Y-substituted wurtzite AlN (8.33% cation-site substitution), (0001) thin film under +3% biaxial strain, one quasirandom Al44Y4N48 supercell, monodomain state by GGA-PBEsol (remark: the same calculation in r2SCAN+rVV10 missed its lab check) => piezoelectric constant d33,f of a clamped film (along its normal) 10.82 pm/V